Relaxed structures from a DFT study of Ce in place of Hf at the 180° domain wall on (100) in polar orthorhombic (Pca21) HfO2

They can include metastable forms and reference structures, such as a clean host or a free molecule. Learned potentials proposed many of the starting structures, and made any amorphous part.

The defect with the wall at one place (CeHf63O128), relaxed in r2SCAN+rVV10:
192
Lattice="5.0433 5.0175 0 -5.0433 5.0175 0 -0.0796 -0.0986 41.7542" pbc="T T T"
Hf -4.947 4.924 0.161
Hf 0.096 4.924 0.161
O -2.794 5.771 0.605
O 2.249 5.771 0.605
O -1.244 3.4 1.253
O -1.244 8.418 1.253
O 1.276 3.591 1.358
O 1.276 8.608 1.358
O -0.476 0.782 1.94
O -0.476 5.8 1.94
Hf -2.41 4.884 2.426
Hf 2.634 4.884 2.426
Hf 0.063 2.561 2.764
Hf 0.063 7.579 2.764
O -3.088 6.621 3.233
O 1.955 6.621 3.233
O -1.175 3.939 3.843
O 3.868 3.939 3.843
O -3.703 3.923 3.969
O 1.34 3.923 3.969
O -0.6 1.584 4.518
O -0.6 6.601 4.518
Hf -2.446 2.558 5.024
Hf -2.445 7.576 5.024
Hf 0.077 4.886 5.369
Hf 0.077 9.903 5.369
O -3.125 5.865 5.871
O 1.918 5.865 5.87
O -1.187 3.515 6.431
O -1.187 8.532 6.431
O 1.335 3.52 6.581
O 1.335 8.537 6.581
O -0.608 0.848 7.125
O -0.608 5.865 7.125
Hf -2.449 4.892 7.635
Hf 2.594 4.892 7.635
Hf 0.069 2.561 7.976
Hf 0.069 7.578 7.976
O -3.135 6.6 8.488
O 1.909 6.601 8.488
O -1.192 3.933 9.036
O 3.852 3.933 9.035
O -3.714 3.932 9.19
O 1.33 3.932 9.191
O -0.618 1.585 9.734
O -0.618 6.602 9.733
Hf -2.455 2.562 10.245
Hf -2.456 7.58 10.245
Hf 0.064 4.893 10.586
Hf 0.065 9.912 10.584
O -3.143 5.873 11.099
O 1.901 5.873 11.098
O -1.197 3.525 11.645
O -1.197 8.544 11.64
O 1.324 3.523 11.802
O 1.325 8.542 11.799
O -0.621 0.857 12.345
O -0.622 5.875 12.343
Hf -2.461 4.898 12.854
Hf 2.583 4.898 12.854
Hf 0.061 2.564 13.198
Hf 0.061 7.585 13.193
O -3.145 6.607 13.708
O 1.899 6.609 13.708
O 3.845 3.936 14.244
O -1.201 3.935 14.255
O -3.725 3.947 14.405
O 1.32 3.941 14.409
O -0.625 1.591 14.969
O -0.622 6.603 14.955
Hf -2.469 2.568 15.461
Hf 2.586 2.573 15.461
Hf -4.982 4.901 15.814
Hf 0.057 4.897 15.803
O -3.146 5.887 16.325
O 1.895 5.873 16.318
O -1.194 8.555 16.838
O -1.204 3.528 16.868
O 1.325 3.517 17.012
O 1.323 8.533 16.988
O -0.585 0.839 17.641
O -0.621 5.859 17.584
Hf -2.488 4.899 18.07
Hf 2.577 4.884 18.071
Hf 0.054 2.62 18.416
Hf 0.098 7.551 18.407
O 1.988 6.617 18.918
O -3.173 6.584 18.994
O 3.774 3.803 19.409
O -3.713 3.911 19.542
O -1.244 3.987 19.491
O 1.288 3.998 19.611
O -0.499 1.853 20.282
O -0.389 6.677 20.272
Hf -2.471 2.562 20.705
Hf -2.434 7.571 20.714
Hf 0.013 4.842 21.039
Ce -4.996 4.959 21.001
O -2.535 5.73 21.497
O 2.505 5.713 21.46
O 1.229 3.32 22.155
O -1.281 3.6 22.225
O 1.268 8.309 22.209
O -1.317 8.548 22.271
O 0.352 5.722 22.886
O 0.403 0.732 22.993
Hf 2.378 4.848 23.329
Hf -2.637 4.85 23.361
Hf -0.096 2.558 23.691
Hf -0.093 7.54 23.675
O 3.036 6.602 24.119
O -2.004 6.591 24.157
O -3.881 3.919 24.768
O 1.159 3.925 24.756
O -1.359 3.89 24.884
O 3.682 3.892 24.88
O 0.564 6.582 25.441
O 0.546 1.595 25.471
Hf -2.632 2.53 25.94
Hf 2.416 2.538 25.944
Hf -0.106 4.865 26.293
Hf -0.107 9.883 26.279
O -1.951 5.838 26.787
O 3.084 5.833 26.779
O 1.156 8.507 27.348
O 1.157 3.496 27.352
O -1.368 3.494 27.495
O -1.366 8.515 27.496
O 0.569 0.819 28.048
O 0.571 5.842 28.045
Hf -2.631 4.866 28.552
Hf 2.415 4.866 28.553
Hf -0.106 2.535 28.892
Hf -0.107 7.556 28.893
O -1.95 6.578 29.403
O 3.094 6.579 29.402
O -3.892 3.91 29.954
O 1.152 3.91 29.953
O -1.37 3.908 30.105
O 3.673 3.909 30.106
O 0.573 1.562 30.654
O 0.574 6.579 30.652
Hf -2.631 2.539 31.161
Hf 2.411 2.539 31.161
Hf -0.11 4.87 31.502
Hf -0.11 9.888 31.503
O -1.95 5.847 32.016
O 3.094 5.847 32.015
O 1.148 3.501 32.561
O 1.148 8.518 32.561
O -1.374 3.499 32.714
O -1.374 8.517 32.714
O 0.569 0.831 33.264
O 0.569 5.849 33.263
Hf -2.634 4.872 33.771
Hf 2.409 4.873 33.77
Hf -0.115 2.541 34.112
Hf -0.116 7.559 34.112
O -1.957 6.585 34.625
O 3.087 6.585 34.625
O -3.9 3.913 35.17
O 1.144 3.913 35.17
O -1.377 3.918 35.319
O 3.666 3.918 35.319
O 0.561 1.568 35.88
O 0.561 6.585 35.88
Hf -2.641 2.547 36.378
Hf 2.402 2.547 36.378
Hf -0.118 4.874 36.724
Hf -0.118 9.891 36.723
O -1.964 5.849 37.233
O 3.08 5.849 37.233
O 1.139 3.51 37.782
O 1.139 8.527 37.782
O -1.388 3.493 37.907
O -1.388 8.511 37.907
O 0.525 0.811 38.517
O 0.526 5.829 38.517
Hf -2.626 4.871 38.983
Hf 2.417 4.871 38.983
Hf -0.153 2.549 39.321
Hf -0.153 7.566 39.321
O -2.086 6.65 39.811
O 2.958 6.65 39.811
O -3.839 3.842 40.392
O 1.204 3.842 40.392
O -1.319 4.032 40.497
O 3.724 4.032 40.497
O 0.233 1.661 41.146
O 0.233 6.679 41.146
Hf -2.659 2.509 41.586
Hf 2.384 2.509 41.586

The defect with the wall at one place (CeHf63O128), relaxed in r2SCAN+rVV10:
192
Lattice="5.0433 5.0175 0 -5.0433 5.0175 0 -0.0796 -0.0986 41.7542" pbc="T T T"
Hf -4.945 4.927 0.16
Hf 0.098 4.927 0.16
O -2.793 5.774 0.604
O 2.251 5.774 0.604
O -1.242 3.401 1.252
O -1.241 8.419 1.252
O 1.278 3.593 1.357
O 1.278 8.61 1.357
O -0.474 0.783 1.939
O -0.474 5.801 1.939
Hf -2.406 4.884 2.425
Hf 2.637 4.884 2.425
Hf 0.067 2.562 2.763
Hf 0.067 7.579 2.763
O -3.085 6.62 3.232
O 1.958 6.62 3.232
O -1.171 3.938 3.842
O 3.872 3.938 3.841
O -3.698 3.922 3.968
O 1.345 3.922 3.968
O -0.595 1.582 4.516
O -0.595 6.6 4.516
Hf -2.44 2.556 5.023
Hf -2.44 7.574 5.023
Hf 0.083 4.884 5.369
Hf 0.083 9.901 5.369
O -3.119 5.862 5.87
O 1.924 5.862 5.87
O -1.18 3.511 6.43
O -1.18 8.529 6.429
O 1.342 3.516 6.58
O 1.342 8.534 6.58
O -0.602 0.844 7.125
O -0.602 5.862 7.125
Hf -2.441 4.887 7.635
Hf 2.602 4.887 7.635
Hf 0.077 2.556 7.976
Hf 0.077 7.573 7.976
O -3.128 6.595 8.488
O 1.916 6.595 8.488
O -1.183 3.928 9.035
O 3.86 3.927 9.034
O -3.704 3.926 9.19
O 1.339 3.926 9.191
O -0.609 1.579 9.733
O -0.609 6.595 9.733
Hf -2.446 2.555 10.246
Hf -2.446 7.573 10.245
Hf 0.075 4.887 10.586
Hf 0.075 9.905 10.584
O -3.132 5.866 11.101
O 1.911 5.866 11.1
O -1.185 3.516 11.645
O -1.185 8.536 11.64
O 1.336 3.516 11.803
O 1.336 8.535 11.801
O -0.612 0.849 12.343
O -0.613 5.867 12.343
Hf -2.449 4.888 12.856
Hf 2.595 4.888 12.856
Hf 0.072 2.554 13.198
Hf 0.073 7.575 13.194
O -3.136 6.593 13.713
O 1.909 6.596 13.711
O 3.857 3.924 14.245
O -1.188 3.925 14.256
O -3.71 3.932 14.412
O 1.334 3.927 14.414
O -0.616 1.578 14.961
O -0.613 6.588 14.951
Hf -2.454 2.555 15.465
Hf -2.444 7.575 15.464
Hf -4.969 4.892 15.815
Hf 0.07 4.885 15.803
O -3.135 5.877 16.337
O 1.9 5.865 16.321
O -1.178 8.538 16.838
O -1.188 3.514 16.871
O 1.339 3.509 17.025
O 1.337 8.526 17.008
O -0.599 0.845 17.604
O -0.624 5.858 17.57
Hf -2.461 4.884 18.081
Hf 2.594 4.878 18.073
Hf 0.066 2.6 18.424
Hf 0.096 7.539 18.41
O 1.929 6.565 18.944
O -3.199 6.534 19.02
O 3.816 3.833 19.412
O -1.188 3.993 19.501
O -3.671 3.858 19.573
O 1.332 3.923 19.64
O -0.636 1.729 20.203
O -0.523 6.628 20.246
Hf -2.463 2.564 20.725
Hf -2.405 7.59 20.721
Ce -4.93 4.959 21.029
Hf 0.093 4.875 21.069
O 2.031 5.799 21.538
O -2.898 5.832 21.601
O -1.177 3.523 22.142
O 1.334 3.469 22.238
O -1.212 8.485 22.209
O 1.369 8.476 22.28
O -0.398 5.767 22.947
O -0.512 0.824 23.02
Hf -2.392 4.876 23.375
Hf 2.587 4.888 23.364
Hf 0.139 2.597 23.703
Hf 0.105 7.579 23.692
O -2.75 6.726 24.091
O 2.197 6.723 24.091
O -1.267 3.774 24.834
O 3.765 3.815 24.837
O -3.792 4.127 24.82
O 1.249 4.127 24.832
O 0.303 1.721 25.577
O 0.222 6.739 25.585
Hf -2.687 2.565 25.962
Hf 2.393 2.564 25.968
Hf -0.112 4.888 26.308
Hf -0.104 9.917 26.283
O -2.065 5.799 26.725
O 2.985 5.817 26.714
O 1.16 3.487 27.385
O 1.151 8.505 27.381
O -1.37 3.526 27.491
O -1.366 8.552 27.494
O 0.526 0.809 28.074
O 0.533 5.83 28.07
Hf -2.647 4.876 28.555
Hf 2.403 4.877 28.553
Hf -0.116 2.553 28.893
Hf -0.118 7.573 28.895
O -1.974 6.602 29.379
O 3.069 6.603 29.381
O -3.899 3.925 29.965
O 1.147 3.928 29.963
O -1.378 3.92 30.104
O 3.666 3.921 30.105
O 0.557 1.581 30.657
O 0.556 6.598 30.657
Hf -2.64 2.551 31.16
Hf 2.402 2.551 31.16
Hf -0.115 4.881 31.502
Hf -0.116 9.899 31.504
O -1.961 5.856 32.007
O 3.083 5.856 32.008
O 1.144 3.509 32.564
O 1.144 8.526 32.564
O -1.378 3.51 32.712
O -1.378 8.527 32.712
O 0.562 0.839 33.264
O 0.562 5.857 33.264
Hf -2.638 4.881 33.769
Hf 2.405 4.881 33.769
Hf -0.119 2.551 34.111
Hf -0.119 7.569 34.111
O -1.961 6.594 34.621
O 3.082 6.594 34.621
O -3.901 3.922 35.169
O 1.142 3.922 35.17
O -1.38 3.926 35.317
O 3.664 3.926 35.317
O 0.558 1.577 35.879
O 0.558 6.594 35.879
Hf -2.643 2.554 36.376
Hf 2.4 2.554 36.376
Hf -0.119 4.881 36.722
Hf -0.119 9.898 36.722
O -1.965 5.855 37.231
O 3.078 5.855 37.231
O 1.139 3.516 37.781
O 1.139 8.533 37.781
O -1.388 3.499 37.905
O -1.388 8.517 37.905
O 0.525 0.817 38.516
O 0.526 5.834 38.516
Hf -2.626 4.876 38.982
Hf 2.417 4.876 38.982
Hf -0.153 2.554 39.32
Hf -0.153 7.571 39.32
O -2.084 6.654 39.809
O 2.959 6.654 39.809
O -3.837 3.846 40.391
O 1.206 3.846 40.391
O -1.318 4.036 40.496
O 3.725 4.036 40.496
O 0.235 1.664 41.144
O 0.235 6.682 41.144
Hf -2.657 2.511 41.585
Hf 2.386 2.511 41.585

The defect with the wall at one place (CeHf63O128), relaxed in r2SCAN+rVV10:
192
Lattice="5.0433 5.0175 0 -5.0433 5.0175 0 -0.0796 -0.0986 41.7542" pbc="T T T"
Hf -4.945 4.926 0.16
Hf 0.098 4.926 0.16
O -2.793 5.774 0.604
O 2.25 5.774 0.604
O -1.241 3.401 1.252
O -1.241 8.418 1.252
O 1.278 3.592 1.357
O 1.278 8.61 1.357
O -0.474 0.783 1.939
O -0.474 5.8 1.939
Hf -2.406 4.883 2.425
Hf 2.637 4.883 2.425
Hf 0.067 2.561 2.764
Hf 0.067 7.579 2.763
O -3.085 6.62 3.233
O 1.958 6.62 3.233
O -1.171 3.937 3.842
O 3.873 3.937 3.842
O -3.698 3.921 3.968
O 1.345 3.921 3.968
O -0.595 1.581 4.517
O -0.595 6.599 4.517
Hf -2.44 2.555 5.024
Hf -2.44 7.573 5.024
Hf 0.083 4.883 5.37
Hf 0.083 9.9 5.37
O -3.119 5.862 5.871
O 1.924 5.862 5.871
O -1.18 3.51 6.43
O -1.18 8.528 6.43
O 1.342 3.516 6.581
O 1.342 8.533 6.581
O -0.602 0.844 7.126
O -0.602 5.861 7.125
Hf -2.441 4.886 7.636
Hf 2.602 4.886 7.636
Hf 0.077 2.555 7.977
Hf 0.077 7.572 7.977
O -3.128 6.593 8.489
O 1.916 6.594 8.489
O -1.183 3.926 9.036
O 3.86 3.926 9.035
O -3.704 3.925 9.192
O 1.339 3.925 9.192
O -0.609 1.577 9.734
O -0.609 6.594 9.734
Hf -2.446 2.554 10.247
Hf -2.446 7.571 10.246
Hf 0.075 4.886 10.587
Hf 0.075 9.904 10.585
O -3.133 5.865 11.102
O 1.91 5.865 11.101
O -1.185 3.515 11.645
O -1.185 8.535 11.641
O 1.336 3.515 11.805
O 1.336 8.534 11.802
O -0.613 0.848 12.344
O -0.614 5.866 12.343
Hf -2.449 4.887 12.857
Hf 2.595 4.887 12.857
Hf 0.072 2.553 13.199
Hf 0.073 7.574 13.195
O -3.138 6.591 13.715
O 1.908 6.594 13.712
O 3.857 3.923 14.245
O -1.188 3.923 14.256
O -3.71 3.929 14.414
O 1.334 3.925 14.416
O -0.618 1.576 14.96
O -0.616 6.586 14.951
Hf -2.455 2.554 15.467
Hf -2.445 7.574 15.466
Hf -4.97 4.891 15.816
Hf 0.069 4.884 15.803
O -3.139 5.878 16.34
O 1.895 5.867 16.324
O -1.179 8.537 16.839
O -1.188 3.513 16.871
O 1.339 3.51 17.029
O 1.336 8.527 17.013
O -0.606 0.847 17.598
O -0.63 5.859 17.566
Hf -2.46 4.883 18.084
Hf 2.594 4.879 18.075
Hf 0.063 2.598 18.426
Hf 0.092 7.535 18.41
O -3.211 6.524 19.029
O 1.917 6.557 18.951
O 3.816 3.837 19.414
O -1.187 3.991 19.5
O -3.668 3.849 19.583
O 1.331 3.918 19.65
O -0.656 1.711 20.186
O -0.545 6.619 20.23
Hf -2.462 2.558 20.732
Hf -2.409 7.591 20.723
Ce -4.925 4.956 21.028
Hf 0.087 4.88 21.074
O 1.992 5.822 21.565
O -2.925 5.861 21.63
O -1.171 3.513 22.137
O -1.204 8.461 22.212
O 1.337 3.491 22.266
O 1.386 8.498 22.315
O -0.61 0.866 22.943
O -0.48 5.806 22.909
Hf -2.384 4.875 23.387
Hf 2.597 4.866 23.37
Hf 0.108 2.576 23.721
Hf 0.101 7.57 23.719
O -3.068 6.62 24.195
O 1.974 6.613 24.207
O -1.165 3.9 24.787
O 3.868 3.914 24.788
O -3.692 3.944 24.883
O 1.347 3.947 24.884
O -0.468 1.635 25.572
O -0.485 6.64 25.554
Hf -2.431 2.533 25.975
Hf -2.432 7.559 25.974
Hf -4.915 4.864 26.299
Hf 0.129 4.867 26.313
O -2.799 5.715 26.695
O 2.237 5.711 26.699
O 1.252 3.302 27.44
O -1.27 3.642 27.442
O 1.252 8.316 27.439
O -1.27 8.657 27.442
O 0.262 0.694 28.186
O 0.257 5.716 28.187
Hf -2.668 4.863 28.573
Hf 2.379 4.859 28.577
Hf -0.11 2.539 28.902
Hf -0.109 7.562 28.903
O -2.066 6.641 29.327
O 2.979 6.64 29.325
O -3.889 3.947 29.994
O 1.154 3.946 29.993
O -1.369 3.901 30.1
O 3.674 3.902 30.102
O 0.526 1.605 30.681
O 0.527 6.622 30.681
Hf -2.646 2.555 31.161
Hf 2.397 2.554 31.162
Hf -0.118 4.878 31.503
Hf -0.117 9.896 31.504
O -1.977 5.846 31.988
O 3.067 5.847 31.988
O 1.144 3.506 32.573
O 1.145 8.523 32.574
O -1.378 3.51 32.711
O -1.378 8.528 32.711
O 0.553 0.834 33.269
O 0.553 5.851 33.268
Hf -2.641 4.88 33.768
Hf 2.402 4.881 33.768
Hf -0.119 2.552 34.112
Hf -0.119 7.569 34.112
O -1.966 6.596 34.615
O 3.077 6.596 34.615
O -3.901 3.924 35.173
O 1.142 3.924 35.173
O -1.38 3.927 35.317
O 3.664 3.927 35.316
O 0.555 1.579 35.88
O 0.555 6.596 35.88
Hf -2.643 2.554 36.375
Hf 2.4 2.554 36.375
Hf -0.119 4.88 36.722
Hf -0.119 9.898 36.722
O -1.967 5.855 37.229
O 3.076 5.855 37.229
O 1.139 3.515 37.782
O 1.139 8.532 37.782
O -1.388 3.499 37.905
O -1.388 8.517 37.905
O 0.525 0.816 38.516
O 0.525 5.833 38.516
Hf -2.626 4.876 38.981
Hf 2.417 4.876 38.981
Hf -0.153 2.554 39.32
Hf -0.153 7.571 39.32
O -2.085 6.654 39.809
O 2.958 6.654 39.809
O -3.837 3.845 40.391
O 1.206 3.845 40.391
O -1.318 4.036 40.496
O 3.725 4.035 40.496
O 0.234 1.664 41.144
O 0.234 6.681 41.144
Hf -2.657 2.511 41.585
Hf 2.386 2.511 41.585
